| crystal | symmetry | system | theory | remark | result | experiment |
|---|---|---|---|---|---|---|
| rhombohedral VPdS2 | R-3m | - | HSE06 | - | calculated band gap Eg 0.00 eV | - |
| trigonal BaSrCa2O2Te2 | P3m1 | - | PBEsol | - | wavenumber of the lowest-lying optical phonon at the Brillouin zone centre (negative if imaginary) 45.98 1/cm; average ε∞ 4.834; isotropically averaged refractive index n(λ → ∞) 2.199 | - |
| C15 NbCr2 | - | uniaxial strain ε = -1.2% along [110] | r2SCAN | - | mass density 7.938 g cm⁻³; average distance from each atom to its closest neighbor 2.569 angstrom; shortest Cr–neighbor distance in the first coordination shell 2.415 angstrom; maximum distance from Cr to its first-shell neighbors 2.452 angstrom; average lateral strain 0.451 % | unstrained NbCr2 (C15, Fd-3m): density = 7.7 g/cm³ (298 K) |
| tetragonal LuScV2O8 | I-4m2 | - | HISS | - | average electron effective mass 1.06 m_0 | - |
| B20 RuGe | - | uniaxial strain ε = -0.5% along [110] | r2SCAN | without LO-TO splitting | highest phonon wavenumber at q = 0 (without LO–TO splitting) 300 1/cm | - |
| trigonal LaZrCo2Si2 | P-3m1 | (0001) in-plane biaxial strain of -2% | LDA | - | density of electronic states g(E) within roughly 0.2 eV on either side of the Fermi level 0.876 states/eV per atom | - |
| tetragonal CaAl2Se4 | I422 | - | TASK | - | average electron effective mass 0.47 m_0 | - |
| monoclinic ScGe2SbSe4S | Cm | - | r²SCAN+rVV10 | - | ΔEf -0.69 eV atom⁻¹ | - |
| trigonal AlSnTe3 | P-31m | (0001) in-plane biaxial strain of -1% | LDA | - | wavenumber of the lowest-lying optical phonon at the Brillouin zone centre (negative if imaginary) 29.68 1/cm | - |
| orthorhombic CaAlSi | Cmcm | - | PBEsol | - | volume 20.3 Å³ per atom | - |
| trigonal EuMn2P2 | P-3m1 | - | HSE06 | doubtful | ΔEf -0.90 eV atom⁻¹ | - |
| monoclinic Si10GeC | Cm | - | PET-OMat-S (machine-learned potential) | - | volume 18.7 Å³ per atom | - |
| tetragonal In4GaAs4Sb | I-4m2 | (001) in-plane biaxial strain of +1.5% | PBEsol | - | volume 28.6 Å³ per atom | - |
| trigonal PbSn2SSe2 | P-3m1 | - | PET-MAD-S 1.6 (machine-learned potential) | - | compression modulus 50 GPa | - |
| orthorhombic Co6Zn3Si2Ge | Cmmm | (001) in-plane biaxial strain of -2% | r2SCAN | - | lattice parameter along the a axis 3.834 angstrom; lattice parameter b 11.52 angstrom; unit-cell edge length c 5.963 angstrom; mass density 8.555 g cm⁻³; average distance from each atom to its closest neighbor 2.368 angstrom; shortest Co–neighbor distance in the first coordination shell 2.308 angstrom | - |
| orthorhombic CaCu2C2 | Fddd | - | r2SCAN | - | calculated band gap Eg 0.00 eV | - |
| tetragonal Cd2SiS4 | I-42m | uniaxial strain ε = +1% along [100] | r2SCAN | - | volume 24.8 Å³ per atom | - |
| TiNbGaC | P63mc | - | PET-MAD-S 1.6 (machine-learned potential) | - | wavenumber of the lowest-lying optical phonon at the Brillouin zone centre (negative if imaginary) 88.53 1/cm | - |
| cubic LiZrRhPb | F-43m | - | PET-OMAD-S+D3(BJ) (machine-learned potential) | without LO-TO splitting | highest phonon wavenumber at q = 0 (without LO–TO splitting) 381 1/cm | - |
| tetragonal CoTiNi2N | P4/mmm | with the lattice vectors of CoPtNi2N | PBEsol+SOC | doubtful | net spin moment 0.12 μ_B/atom | - |
| monoclinic CaIn2SiGe | C2/m | - | HSE06 | - | calculated band gap Eg 0.00 eV | - |
| orthorhombic W2Mo4RuIr | Pmmm | - | HSE06 | - | calculated band gap Eg 0.00 eV | - |
| rhombohedral YSc5AlN7 | R3m | - | MACE-MPA-0 (machine-learned potential) | - | elastic constant C44 136.5 GPa; ν (Hill average) 0.205; vL (polycrystal) 9.147 km s⁻¹; polycrystalline shear wave velocity 5.571 km s⁻¹; θD from elastic constants 810.8 K | - |
| Rb2AuBr | Cmcm | on the lattice of Rb2AuCl | HSE06 | - | calculated band gap Eg 0.79 eV | - |
| monoclinic Rb2HfCl2Br4 | C2/m | - | r2SCAN | doubtful | orientationally averaged effective hole mass (harmonic average) 1.308 m_0 | - |
| tetragonal TiNbAu | P4/nmm | at 8 GPa | PBEsol | - | density of electronic states g(E) within roughly 0.2 eV on either side of the Fermi level 0.881 states/eV per atom | - |
| Ca2PtCu3 | R-3m | - | r2SCAN | - | mass density 7.493 g cm⁻³; average distance from each atom to its closest neighbor 2.765 angstrom; lattice parameter along the a axis 5.211 angstrom; unit-cell edge length c 13.17 angstrom; average Cu-site bond length (6 nearest neighbors) 2.624 angstrom | - |
| tetragonal CdCuZn2 | P4/mmm | with the lattice vectors of AgCuZn2 | r2SCAN | - | density of electronic states g(E) within roughly 0.2 eV on either side of the Fermi level 0.157 states/eV per atom; directionally averaged bare plasma frequency 8.413 eV; in-plane Drude plasma frequency 8.770 eV; intraband plasma energy for polarisation parallel to the c axis 7.650 eV; bulk resistivity × MFP, directional mean 10.91 10⁻¹⁶ Ω m²; ab-plane ρ × λ 10.14 10⁻¹⁶ Ω m² | - |
| MgPbZnSe3 | P3m1 | - | WC | - | calculated band gap Eg 1.11 eV | - |
| cubic La4C3 | I-43d | - | PBEsol | - | wavenumber of the lowest-lying optical phonon at the Brillouin zone centre (negative if imaginary) -114.0 1/cm | - |
| tetragonal Ni2CuGa | I4/mmm | - | PBEsol | - | volume 11.2 Å³ per atom | - |
| tetragonal RbKS | P42/mmc | - | PBEsol | - | elastic constant C13 11.36 GPa; elastic constant C33 33.47 GPa; elastic constant C44 6.83 GPa; ν (Hill average) 0.305; vL (polycrystal) 3.504 km s⁻¹; polycrystalline shear wave velocity 1.857 km s⁻¹ | - |